Relaxed structures from a DFT study of interstitial O at the B core of the 30° Shockley partial in BAs (F-43m)

They can include metastable forms and reference structures, such as a clean host or a free molecule. Learned potentials proposed many of the starting structures, and made any amorphous part.

The defect in the dipole's cell (As288B288O), relaxed in r2SCAN:
577
Lattice="18.0959 -16.6167 0.8433 17.1672 16.6167 -0.6945 0 0 13.5337" pbc="T T T"
As 10.555 7.95 -0.259
B 10.553 5.852 -0.226
B 12.531 8.635 -0.159
B 24.258 8.639 -0.214
B 14.578 3.104 -0.057
B 20.439 3.114 -0.057
As 14.528 5.176 -0.111
As 20.396 5.181 -0.098
B 16.484 5.865 -0.091
B 22.334 5.881 -0.146
As 16.467 7.937 -0.1
As 22.317 7.94 -0.15
B 18.422 8.625 -0.098
As 12.548 10.719 -0.135
As 18.427 10.696 -0.072
B 14.525 11.398 -0.075
B 20.379 11.383 -0.094
As 18.506 2.415 -0.026
As 14.568 13.473 -0.003
As 20.404 13.454 -0.037
B 16.545 14.168 0.017
B 12.799 0.332 0.076
As 10.905 -0.387 0.152
As 26.655 -3.011 0.308
B 10.94 -2.471 0.255
As 24.706 -5.85 0.377
B 9.052 -5.302 0.401
As 9.054 -3.282 0.397
As 7.091 -5.936 0.498
B 26.669 -5.12 0.463
B 5.177 -2.473 0.61
As 5.226 -0.371 0.744
B 28.676 -2.373 0.784
B 3.343 0.353 0.831
As 34.771 -0.355 0.977
B 32.853 0.351 1.023
As 3.546 2.436 1.01
B 5.551 3.113 1.085
As 28.832 -0.297 1.153
As 5.595 5.192 1.159
B 29.111 3.187 1.292
As 29.139 5.235 1.32
B 7.581 5.857 1.323
B 25.251 5.914 1.438
As 25.239 7.961 1.448
B 9.566 8.666 1.396
As 9.648 2.365 1.5
As 27.176 2.534 1.471
As 11.566 5.169 1.499
As 23.318 5.2 1.534
As 13.519 7.943 1.547
As 25.325 -0.175 1.606
As 21.43 2.427 1.634
B 11.608 3.09 1.565
B 23.354 3.136 1.566
As 17.47 5.175 1.609
B 13.531 5.865 1.562
B 19.416 5.866 1.596
As 19.397 7.933 1.588
B 15.485 8.629 1.588
B 21.343 8.623 1.556
As 15.497 10.705 1.616
As 21.342 10.684 1.577
B 17.46 11.393 1.631
As 8.094 -0.564 1.748
B 21.522 0.356 1.709
As 15.575 2.412 1.66
B 17.518 3.105 1.655
As 17.501 13.467 1.694
B 19.458 14.163 1.682
B 17.747 -13.474 1.847
B 25.543 -2.215 1.793
As 13.747 -0.362 1.802
As 19.594 -0.346 1.75
B 9.904 0.313 1.81
B 15.676 0.341 1.767
As 15.788 -14.174 1.856
As 17.796 -11.401 1.907
B 19.759 -10.711 1.925
As 19.779 -8.635 1.95
B 15.865 -7.944 1.945
As 15.851 -5.876 1.933
B 17.797 -5.183 1.921
As 11.914 -3.144 1.949
As 17.753 -3.112 1.87
As 23.639 -3.067 1.922
B 13.838 -2.433 1.885
B 19.697 -2.417 1.863
B 13.913 -10.697 1.957
As 13.92 -8.635 1.975
B 21.745 -7.945 1.992
As 21.743 -5.865 1.974
B 11.946 -5.211 1.99
B 23.706 -5.154 2.03
As 25.695 -8.658 2.142
B 10.023 -7.98 2.076
As 10.016 -5.931 2.084
B 8.07 -2.57 2.08
B 27.139 0.579 2.135
As 27.683 -5.845 2.214
B 6.119 -5.253 2.214
As 6.13 -3.201 2.252
B 29.67 -5.194 2.392
B 6.347 0.317 2.413
As 29.688 -3.117 2.478
B 31.701 -2.441 2.542
As 2.383 -0.36 2.505
B 0.465 0.35 2.554
As 31.896 -0.357 2.7
B 30.012 0.333 2.779
As 6.555 2.386 2.77
O 26.429 -2.162 2.871
As 30.071 2.445 2.927
B 28.167 5.922 3.033
B 8.577 3.028 3.095
B 26.207 3.286 3.131
As 8.579 5.138 3.06
As 26.206 5.29 3.127
As 10.558 7.949 3.125
B 10.556 5.851 3.155
B 22.342 5.877 3.239
As 22.321 7.938 3.234
B 12.533 8.634 3.227
B 24.266 8.628 3.169
B 24.354 0.364 3.34
As 12.62 2.4 3.306
As 24.324 2.459 3.264
B 14.573 3.101 3.328
B 20.448 3.11 3.327
As 14.525 5.174 3.273
As 20.402 5.178 3.285
B 16.482 5.864 3.292
As 16.466 7.936 3.282
B 18.422 8.626 3.284
As 12.552 10.719 3.254
As 18.43 10.698 3.309
B 14.527 11.399 3.314
B 20.384 11.387 3.288
As 20.418 13.459 3.342
As 22.47 -0.332 3.438
B 18.611 0.344 3.438
As 18.514 2.415 3.357
As 14.571 13.474 3.387
B 16.544 14.168 3.403
As 18.7 -14.175 3.527
B 16.762 -2.422 3.549
As 16.68 -0.351 3.463
B 12.74 0.332 3.48
B 14.842 -13.469 3.575
B 20.677 -13.476 3.552
As 14.877 -11.399 3.628
As 20.732 -11.403 3.618
B 16.828 -10.708 3.61
As 16.841 -8.636 3.632
B 18.796 -7.945 3.637
As 18.785 -5.873 3.622
B 14.869 -5.19 3.624
B 20.741 -5.182 3.644
As 14.827 -3.122 3.577
As 20.7 -3.11 3.585
B 10.926 -2.459 3.643
B 22.649 -2.4 3.596
As 10.809 -0.394 3.556
B 22.71 -10.722 3.681
As 11.004 -8.651 3.743
As 22.734 -8.637 3.702
B 12.944 -7.951 3.679
As 12.931 -5.89 3.67
B 24.71 -7.949 3.8
As 24.718 -5.849 3.77
B 9.028 -5.238 3.79
As 9.015 -3.172 3.789
As 7.089 -5.933 3.882
B 26.722 -5.207 3.906
B 5.206 -2.477 3.99
B 27.215 0.549 3.963
As 5.341 -0.39 4.102
As 26.924 -3.179 4.196
B 3.413 0.343 4.184
B 28.853 -2.433 4.267
As 34.748 -0.355 4.384
As 28.974 -0.333 4.43
B 32.825 0.349 4.436
As 3.558 2.429 4.384
B 5.557 3.105 4.457
As 5.599 5.187 4.537
B 29.129 3.188 4.644
As 27.211 2.501 4.707
As 29.143 5.234 4.693
B 7.583 5.851 4.705
B 25.249 5.916 4.85
B 9.579 8.631 4.8
As 9.621 2.354 4.89
As 11.56 5.162 4.884
As 23.318 5.197 4.925
B 13.528 5.859 4.946
As 13.52 7.937 4.932
As 25.239 7.962 4.851
B 21.341 8.621 4.938
As 25.529 -0.314 4.969
As 15.578 2.412 5.039
As 21.429 2.423 5.028
B 11.595 3.08 4.95
B 17.52 3.105 5.036
B 23.353 3.13 4.96
As 17.471 5.175 4.991
B 19.417 5.865 4.977
As 19.396 7.932 4.97
B 15.486 8.626 4.972
As 15.502 10.7 5
As 21.339 10.682 4.962
B 17.465 11.392 5.013
B 15.687 0.341 5.136
B 21.512 0.35 5.122
As 17.508 13.466 5.074
B 19.466 14.163 5.059
As 15.782 -14.175 5.247
B 17.743 -13.474 5.236
As 13.764 -0.361 5.165
As 19.588 -0.348 5.155
B 9.796 0.3 5.247
As 17.794 -11.402 5.293
B 13.915 -10.697 5.337
B 19.758 -10.71 5.31
As 19.779 -8.635 5.334
B 15.866 -7.944 5.329
As 15.85 -5.877 5.317
B 17.796 -5.184 5.305
As 11.917 -3.145 5.325
As 17.75 -3.114 5.255
As 23.694 -3.09 5.345
B 13.841 -2.433 5.261
B 19.693 -2.42 5.251
As 13.92 -8.636 5.358
B 10.023 -7.982 5.449
B 21.745 -7.947 5.377
As 10.018 -5.934 5.448
As 21.742 -5.867 5.357
B 11.947 -5.212 5.367
B 23.71 -5.171 5.424
As 25.698 -8.666 5.53
B 8.043 -2.563 5.547
B 25.667 -2.373 5.512
As 27.706 -5.899 5.648
B 6.113 -5.259 5.601
As 6.116 -3.21 5.651
B 29.689 -5.205 5.8
As 29.787 -3.121 5.93
As 8.033 -0.559 5.912
As 2.414 -0.36 5.866
B 6.232 0.335 5.853
B 0.497 0.35 5.919
B 31.744 -2.437 5.96
As 31.81 -0.342 6.12
B 29.853 0.382 6.201
As 6.528 2.397 6.164
As 30.03 2.463 6.317
As 8.575 5.136 6.448
B 28.173 5.908 6.414
B 8.567 3.031 6.484
B 26.268 3.113 6.498
As 26.241 5.197 6.501
B 10.557 5.84 6.545
As 10.564 7.931 6.52
As 24.349 2.433 6.634
B 22.335 5.878 6.621
As 22.317 7.939 6.616
B 12.539 8.622 6.614
B 24.257 8.639 6.552
As 12.565 10.703 6.647
B 24.517 0.367 6.701
As 12.629 2.401 6.685
As 18.507 2.414 6.74
B 14.578 3.104 6.709
B 20.441 3.111 6.71
As 14.528 5.175 6.656
As 20.397 5.179 6.668
B 16.484 5.865 6.675
As 16.467 7.936 6.667
B 18.421 8.625 6.668
As 18.428 10.696 6.695
B 14.538 11.394 6.699
B 20.379 11.385 6.672
As 20.404 13.455 6.73
As 16.661 -0.352 6.849
As 22.559 -0.339 6.802
B 12.798 0.332 6.842
B 18.59 0.342 6.824
As 14.606 13.47 6.78
B 16.567 14.167 6.792
As 18.711 -14.176 6.906
B 20.685 -13.479 6.93
B 16.755 -2.423 6.932
As 10.904 -0.387 6.918
B 14.824 -13.472 6.963
As 14.87 -11.4 7.013
As 20.735 -11.405 6.998
B 16.825 -10.709 6.994
As 16.84 -8.637 7.016
B 18.796 -7.946 7.02
As 18.786 -5.873 7.005
B 14.864 -5.19 7.008
B 20.742 -5.182 7.026
As 14.82 -3.121 6.961
As 20.701 -3.108 6.963
B 10.939 -2.472 7.021
B 22.656 -2.408 6.982
B 22.712 -10.727 7.062
As 10.998 -8.652 7.126
As 22.734 -8.642 7.085
B 12.941 -7.954 7.062
As 12.925 -5.891 7.053
B 24.709 -7.956 7.186
As 24.714 -5.859 7.155
B 9.052 -5.302 7.167
As 9.053 -3.282 7.163
As 7.09 -5.936 7.264
B 26.693 -5.149 7.271
As 26.707 -3.033 7.272
B 5.177 -2.473 7.376
As 5.226 -0.371 7.511
B 28.736 -2.379 7.581
B 3.343 0.353 7.597
As 34.777 -0.354 7.745
B 32.859 0.355 7.793
As 3.545 2.436 7.776
As 28.862 -0.295 7.931
B 5.551 3.111 7.852
As 5.594 5.19 7.926
B 29.114 3.184 8.06
As 29.138 5.233 8.087
B 7.581 5.852 8.091
As 27.18 2.522 8.243
B 25.251 5.913 8.202
As 25.239 7.96 8.213
B 9.572 8.65 8.171
As 9.648 2.363 8.268
B 11.609 3.086 8.334
B 23.358 3.127 8.329
As 11.568 5.162 8.27
As 23.32 5.195 8.296
B 13.533 5.86 8.331
As 13.524 7.936 8.32
B 21.342 8.625 8.32
As 21.342 10.686 8.343
As 15.573 2.412 8.426
As 21.432 2.422 8.399
B 17.517 3.105 8.42
As 17.469 5.175 8.375
B 19.415 5.867 8.361
As 19.396 7.934 8.354
B 15.488 8.626 8.358
As 15.503 10.701 8.389
B 17.465 11.393 8.401
As 8.094 -0.564 8.515
As 19.596 -0.348 8.516
As 25.399 -0.295 8.498
B 15.674 0.341 8.532
B 21.528 0.35 8.477
As 17.511 13.467 8.468
B 19.464 14.163 8.453
As 15.792 -14.172 8.624
B 17.75 -13.473 8.614
As 17.749 -3.114 8.634
B 13.836 -2.433 8.65
B 19.692 -2.419 8.628
As 13.745 -0.362 8.568
B 9.904 0.312 8.576
As 17.797 -11.401 8.674
B 13.913 -10.699 8.724
B 19.76 -10.712 8.692
As 13.919 -8.637 8.742
As 19.778 -8.637 8.716
B 15.865 -7.945 8.711
As 15.85 -5.877 8.699
As 21.736 -5.87 8.74
B 17.795 -5.184 8.686
As 11.913 -3.144 8.715
As 23.666 -3.092 8.729
B 10.023 -7.98 8.842
B 21.743 -7.949 8.76
B 11.945 -5.211 8.756
B 23.7 -5.173 8.805
B 8.07 -2.57 8.846
B 25.62 -2.356 8.82
As 25.697 -8.665 8.913
As 10.015 -5.932 8.851
B 27.167 0.57 8.932
As 27.687 -5.868 8.998
B 6.119 -5.253 8.98
As 6.13 -3.201 9.019
B 29.674 -5.199 9.162
As 29.722 -3.117 9.249
B 6.346 0.317 9.18
B 31.724 -2.441 9.312
As 2.385 -0.36 9.274
B 0.467 0.351 9.323
As 31.907 -0.354 9.472
As 6.555 2.385 9.537
B 30.029 0.35 9.551
As 30.08 2.454 9.694
As 8.579 5.136 9.829
B 28.167 5.923 9.799
B 8.577 3.027 9.863
B 26.205 3.289 9.893
As 26.206 5.292 9.891
B 10.557 5.847 9.924
As 10.558 7.944 9.895
B 24.265 8.629 9.934
As 24.319 2.466 10.025
As 14.526 5.172 10.042
As 20.4 5.181 10.048
B 22.338 5.884 9.997
As 22.319 7.942 9.995
B 12.532 8.633 9.994
As 12.549 10.719 10.024
B 24.352 0.375 10.126
As 12.62 2.399 10.074
As 18.51 2.415 10.12
B 14.573 3.1 10.096
B 20.444 3.112 10.088
B 16.482 5.863 10.06
As 16.468 7.935 10.051
B 18.423 8.626 10.052
As 18.432 10.697 10.079
B 14.525 11.398 10.082
B 20.385 11.387 10.056
As 20.421 13.459 10.112
As 16.676 -0.351 10.227
As 22.468 -0.332 10.206
B 12.74 0.331 10.248
B 18.606 0.345 10.2
As 14.571 13.475 10.158
B 16.544 14.168 10.175
As 18.702 -14.175 10.295
B 14.848 -13.464 10.343
B 20.678 -13.476 10.319
As 14.824 -3.122 10.343
As 20.685 -3.111 10.345
B 16.757 -2.422 10.313
As 10.808 -0.394 10.323
As 14.879 -11.396 10.396
As 20.732 -11.403 10.385
B 16.829 -10.706 10.377
B 22.709 -10.723 10.448
As 16.841 -8.636 10.399
B 12.944 -7.95 10.446
B 18.795 -7.946 10.403
As 12.931 -5.89 10.436
As 18.782 -5.874 10.388
B 14.868 -5.19 10.391
B 20.735 -5.183 10.409
B 10.926 -2.459 10.41
B 22.629 -2.404 10.364
As 11.004 -8.65 10.509
As 22.732 -8.639 10.469
As 24.712 -5.855 10.531
B 24.707 -7.952 10.567
As 7.089 -5.932 10.648
B 9.028 -5.238 10.556
B 26.688 -5.138 10.627
As 9.015 -3.171 10.556
As 26.699 -3.028 10.552
B 5.208 -2.477 10.759
B 27.222 0.568 10.755
B 28.737 -2.391 10.92
As 5.342 -0.39 10.87
B 3.414 0.343 10.953
As 34.75 -0.354 11.154
As 28.98 -0.316 11.188
B 32.828 0.352 11.206
As 3.558 2.43 11.152
B 5.557 3.106 11.224
As 5.598 5.188 11.304
B 29.131 3.194 11.41
As 27.209 2.519 11.474
As 29.144 5.239 11.461
B 7.583 5.853 11.471
B 9.568 8.658 11.548
B 25.247 5.922 11.613
As 25.239 7.966 11.616
As 25.506 -0.264 11.744
As 9.622 2.355 11.658
B 11.595 3.08 11.719
B 23.338 3.162 11.707
As 11.56 5.162 11.653
As 23.31 5.215 11.681
B 13.528 5.86 11.713
B 19.417 5.866 11.743
As 13.519 7.939 11.699
As 19.396 7.932 11.737
B 15.485 8.626 11.739
B 21.342 8.621 11.704
As 21.34 10.681 11.729
As 15.578 2.412 11.807
As 21.421 2.432 11.787
B 17.52 3.105 11.803
As 17.471 5.174 11.758
As 15.5 10.701 11.767
B 17.463 11.392 11.781
As 17.505 13.466 11.844
B 19.465 14.162 11.829
As 13.764 -0.361 11.932
As 19.576 -0.345 11.915
B 15.686 0.341 11.902
B 21.495 0.358 11.879
As 15.784 -14.173 12.015
B 17.745 -13.473 12.004
As 17.743 -3.113 12.018
B 13.841 -2.433 12.029
B 19.68 -2.417 12.011
B 9.796 0.3 12.014
As 17.794 -11.401 12.06
B 13.917 -10.694 12.104
B 19.758 -10.709 12.077
As 13.921 -8.634 12.125
As 19.778 -8.634 12.1
B 15.866 -7.943 12.096
B 21.743 -7.945 12.143
As 15.85 -5.876 12.084
As 21.738 -5.864 12.121
B 11.948 -5.211 12.134
B 17.794 -5.183 12.071
As 11.918 -3.144 12.092
As 23.666 -3.075 12.09
B 25.627 -2.338 12.097
B 10.024 -7.98 12.215
As 10.018 -5.933 12.215
B 23.701 -5.161 12.18
As 25.695 -8.662 12.293
B 8.044 -2.563 12.314
As 27.675 -5.858 12.371
B 6.114 -5.259 12.369
As 6.118 -3.21 12.419
B 29.658 -5.188 12.546
As 29.69 -3.102 12.635
As 2.415 -0.36 12.634
B 6.233 0.335 12.621
B 31.69 -2.434 12.699
As 8.034 -0.559 12.679
B 0.497 0.351 12.687
As 31.802 -0.342 12.883
As 6.529 2.398 12.932
B 29.85 0.381 12.971
As 30.028 2.464 13.084
As 8.574 5.14 13.214
B 28.174 5.913 13.181
B 8.567 3.034 13.25
B 26.261 3.131 13.262
As 26.24 5.209 13.266
B 24.458 0.465 13.421
As 24.324 2.493 13.374
As 12.629 2.402 13.452
As 16.66 -0.352 13.616
As 22.534 -0.317 13.553
B 18.587 0.344 13.591
As 18.711 -14.175 13.674
B 14.822 -13.471 13.73
B 20.685 -13.478 13.697
As 14.821 -3.121 13.729
As 20.687 -3.1 13.718
B 16.756 -2.423 13.7
B 22.629 -2.395 13.728
As 14.87 -11.399 13.78
As 20.735 -11.404 13.765
B 16.825 -10.708 13.761
B 22.712 -10.725 13.829
As 16.841 -8.636 13.783
B 12.942 -7.952 13.83
B 18.796 -7.944 13.787
As 12.926 -5.889 13.821
As 18.786 -5.871 13.772
B 14.865 -5.189 13.776
B 20.742 -5.176 13.792
As 10.999 -8.649 13.893
As 22.733 -8.639 13.85
B 24.705 -7.949 13.948
